Formula, Case, Method, Remark, Result
"antipolar Hf0.5Zr0.5O2 (orthorhombic, Pbca, No. 61) with site occupancies of 6.25% Gd (cation) and 3.12% F (anion)", "stress-free, one quasi-random Hf15Zr15Gd2O62F2 cell", r²SCAN+rVV10, -, volume per cation site 33.75 Å³
polar Pca2₁ Hf0.5Zr0.5O2 with cation-site fractions of 12.5% La and 12.5% Nb, "stress-free, one quasi-random Hf12Zr12La4Nb4O64 cell", r²SCAN+rVV10, -, volume per cation site 34.80 Å³; mean polar displacement of the anions from their fluorite sites 0.272 Å
"Ca and Ti co-doped wurtzite AlN (16.7% and 16.7% of cation sites, respectively)", "(0001) film at +2% biaxial strain, one quasi-random Al32Ca8Ti8N48 cell", r²SCAN+rVV10, -, volume per cation site 23.78 Å³; c/a ratio 1.508; mean internal parameter u 0.3960; mean in-plane stress (positive if tensile) 5.9 GPa
"beryllium- and oxygen-doped cubic rocksalt AlN (2.08% of cation sites and 2.08% of anion sites, respectively)", "stress-free, one quasi-random Al47BeN47O cell", r²SCAN+rVV10, -, volume per cation site 16.37 Å³
"polar orthorhombic (Pca21) HfO2 with Y on 6.25% of the cation sites, Ti on 3.12% of the cation sites and compensating vacancies on 1.56% of the O sites", "stress-free, one quasi-random Hf29Y2TiO63 cell, lowest unconstrained path found for polarization reversal in 32 formula units", r²SCAN+rVV10, -, volume per cation site (at the transition state) 33.28 Å³; calculated band gap (at the transition state) 3.56 eV
zinc-blende-type AlN alloyed with Er at a cation fraction of 41.7%, "stress-free, one quasi-random Al28Er20N48 cell", r²SCAN+rVV10, -, volume per cation site 25.97 Å³
wurtzite AlN with Gd on 33.3% of the cation sites, "(0001) film at -2% biaxial strain, one quasi-random Al32Gd16N48 cell, lowest unconstrained path found for polarization reversal in 48 formula units", r²SCAN+rVV10, 4f levels left out, volume per cation site (at the transition state) 25.48 Å³; c/a ratio (at the transition state) 1.663; calculated band gap (at the transition state) 3.05 eV
La-substituted Ga0.75Sc0.25N in the rocksalt structure (La cation-site fraction 2.08%), "stress-free, one quasi-random Ga35Sc12LaN48 cell", r²SCAN+rVV10, -, volume per cation site 20.19 Å³
wurtzite Al0.75Sc0.25N alloyed with Lu at 2.08% of the cation sites, "stress-free, one quasi-random Al35Sc12LuN48 cell, lowest unconstrained path found for polarization reversal in 48 formula units", r²SCAN+rVV10, -, volume per cation site (at the transition state) 22.98 Å³; c/a ratio (at the transition state) 1.545; calculated band gap (at the transition state) 3.26 eV
polar orthorhombic (Pca21) ZrO2 with Sc on 12.5% of the cation sites and F on 6.25% of the anion sites, "stress-free, one quasi-random Zr28Sc4O60F4 cell", r²SCAN+rVV10, -, volume per cation site 33.85 Å³; mean polar displacement of the anions from their fluorite sites 0.287 Å
"Zn and Si co-doped wurtzite GaN (25% and 25% of cation sites, respectively)", "stress-free, one quasi-random Ga24Zn12Si12N48 cell, lowest unconstrained path found for polarization reversal in 48 formula units", r²SCAN+rVV10, -, volume per cation site (at the transition state) 22.15 Å³; c/a ratio (at the transition state) 1.648; calculated band gap (at the transition state) 1.66 eV
polar orthorhombic (Pca21) Hf0.5Zr0.5O2 with Mn on 9.38% of the cation sites and compensating vacancies on 4.69% of the O sites, "stress-free, one quasi-random Zr15Hf14Mn3O61 cell", r²SCAN+rVV10, -, volume per cation site 33.40 Å³; mean polar displacement of the anions from their fluorite sites 0.239 Å; net spin moment of the cell (from a start with parallel spins) 15 μB
"vacancy-compensated Mg-doped wurtzite Al0.67Sc0.33N (Mg on 6.25% of cation sites, vacancies on 2.08% of N sites)", "stress-free, one quasi-random Al29Sc16Mg3N47 cell, lowest unconstrained path found for polarization reversal in 48 formula units", r²SCAN+rVV10, -, volume per cation site (at the transition state) 22.35 Å³; c/a ratio (at the transition state) 1.283; calculated band gap (at the transition state) 0.90 eV
wurtzite-type AlN doped with magnesium on 8.33% of the cation sites and oxygen on 8.33% of the anion sites, "stress-free, one quasi-random Al44Mg4N44O4 cell", r²SCAN+rVV10, -, volume per cation site 20.98 Å³; c/a ratio 1.597; mean internal parameter u 0.3828
polar orthorhombic (Pca21) ZrO2 with Sc on 6.25% of the cation sites and compensating vacancies on 1.56% of the O sites, "(111) film at -2% biaxial strain, one quasi-random Zr30Sc2O63 cell", r²SCAN+rVV10, -, volume per cation site 33.14 Å³; mean polar displacement of the anions from their fluorite sites 0.285 Å; mean in-plane stress (positive if tensile) -7.9 GPa
Hf0.5Zr0.5O2 in the monoclinic P21/c phase, "clamped to the polar phase's (111) plane at -1% biaxial strain, in its own lowest orientation, one quasi-random Hf16Zr16O64 cell", r²SCAN+rVV10, the monoclinic phase is strongly distorted, volume per cation site 34.90 Å³; mean in-plane stress (positive if tensile) 0.1 GPa
polar o-ZrO2 with 6.25% of the cations replaced by Ti, "(001) film at +1% biaxial strain, one quasi-random Zr30Ti2O64 cell", r²SCAN+rVV10, -, volume per cation site 34.13 Å³; mean polar displacement of the anions from their fluorite sites 0.258 Å; mean in-plane stress (positive if tensile) 3.7 GPa
polar o-ZrO2 with 12.5% of the cations replaced by Sn, "stress-free, one quasi-random Zr28Sn4O64 cell", r²SCAN+rVV10, -, volume per cation site 33.94 Å³; mean polar displacement of the anions from their fluorite sites 0.265 Å
wurtzite GaN alloyed with B at 8.33% of the cation sites, "(0001) film at +1% biaxial strain, one quasi-random Ga44B4N48 cell, uniform polarization reversal through the layered hexagonal structure", r²SCAN+rVV10, -, volume per cation site (at the transition state) 21.94 Å³; c/a ratio (at the transition state) 1.611; calculated band gap (at the transition state) 2.56 eV
"Al0.75Sc0.25N in the flat-layer P6_3/mmc-type hexagonal structure (planarity imposed), 12.5% of cation sites occupied by B", "stress-free, one quasi-random Al30Sc12B6N48 cell", r²SCAN+rVV10, -, volume per cation site 20.81 Å³; c/a ratio 1.339
non-polar orthorhombic (Pbcn) HfO2 with Si on 3.12% of the cation sites, "stress-free, one quasi-random Hf31SiO64 cell", r²SCAN+rVV10, -, volume per cation site 35.90 Å³
zinc-blende-type GaN alloyed with In at a cation fraction of 25%, "stress-free, one quasi-random Ga36In12N48 cell", r²SCAN+rVV10, -, volume per cation site 24.51 Å³
polar orthorhombic (Pca21) ZrO2 with Sn on 3.12% of the cation sites, "stress-free, one quasi-random Zr31SnO64 cell, uniform polarization reversal with the polar and spacer layers swapping roles", r²SCAN+rVV10, the band's highest image may be no saddle; another path to the same state is lower, volume per cation site (at the transition state) 36.79 Å³; calculated band gap (at the transition state) 4.71 eV
wurtzite Al0.67Sc0.33N with B on 16.7% of the cation sites, "stress-free, one quasi-random Al24Sc16B8N48 cell, uniform polarization reversal through the layered hexagonal structure", r²SCAN+rVV10, -, volume per cation site (at the transition state) 21.21 Å³; c/a ratio (at the transition state) 1.341; calculated band gap (at the transition state) 1.40 eV